Calculated properties

bare Rh(111), surface Rh atom (bonded to 9 Rh, and to C and W of the adsorbate; 0.2 Å above the adsorbate-free surface's top heavy atom; one of 2 alike) beside reacted W(CO)6 (split into C4O4W (on Rh) and 2 × CO (on Rh)), coverage 1.01 per nm² | r2SCAN on r2SCAN+rVV10 geometries (remark: other products may be lower) | Bader charge of Rh (ground state) 0.03 e | Bader charge of Rh (with the core hole, counting its charge) -0.08 e | range of the initial-state Rh 3d5/2 shifts over the like atoms (highest less lowest) 0.05 eV
single Rh atom on Te-deficient freestanding monolayer 1H-MoTe2, one Te atom removed from the top surface, adatom site after deposition from below | r2SCAN+rVV10 | Bader charge of Rh -0.26 e | Hirshfeld moment of Rh 0.48 μB | net spin moment 1 μB | shortest Rh-Te distance 2.48 Å | shortest Rh-Mo distance 2.88 Å
isolated Rh adatom on free-standing 1H-phase monolayer MoS2 with one S vacancy in the top surface, strained biaxially by +4% (tensile), adatom site after deposition from below | r2SCAN+rVV10 | Bader charge of Rh 0.14 e | Hirshfeld moment of Rh 0.01 μB | net spin moment 1 μB | shortest Rh-S distance 2.17 Å | shortest Rh-Mo distance 2.81 Å
substitutional Rh on the Ta site in amorphous Ta4N, site average | DFT (r2SCAN) (remark: a learned potential made the glass) | Bader charge of Rh -1.09 e | Bader volume of Rh 19.2 Å³ | magnetic moment of Rh 0.0 μB | distance from Rh to its nearest atom 2.31 Å
single Rh atom inserted into an amorphous SiN:H network with 20 at.% H, q = +1 e, averaged over the simulation cells | DFT (r2SCAN) (remark: the glass is a bond-switching model; a saddle is unconfirmed) | Bader charge of Rh (at the transition state of migration) 0.20 e | net spin moment (at the transition state of migration) 0 μB | distance from Rh to its nearest atom (at the transition state of migration) 1.90 Å | strain energy of the glass (at the transition state of migration) 2.40 eV
Rh on Ta's site in amorphous Cu50Ta50, mean over sites | DFT (r2SCAN) (remark: a learned potential made the glass) | Bader charge of Rh -1.08 e | Bader volume of Rh 18.5 Å³ | magnetic moment of Rh 0.0 μB | distance from Rh to its nearest atom 2.51 Å
one Rh atom on free-standing monolayer h-BN with a four-atom hole (one N and its three neighbours), where it lands | r2SCAN+rVV10 | Bader charge of Rh 1.00 e | Hirshfeld moment of Rh 1.30 μB | net spin moment 3 μB | shortest Rh-N distance 1.84 Å | shortest Rh-B distance 2.46 Å
single Rh atom on S-deficient freestanding monolayer 1T-PtS2, with a closest pair of S atoms removed from the top and bottom surfaces, adatom at its binding site | r2SCAN+rVV10 | Bader charge of Rh 0.25 e | Hirshfeld moment of Rh 0.90 μB | net spin moment 1 μB | shortest Rh-Pt distance 2.49 Å